* N_O in a-InGaZnO4, O site with bonds of 1.86 Å to Ga, 2.17 Å to In, and 2.18 and 2.19 Å to Zn before substitution: HISS (remark: a learned potential made the glass; not checked against measurements, and a related check on crystals missed; a single hole may be bound too weakly; one site in one model) effective electron–electron correlation energy U 0.00 eV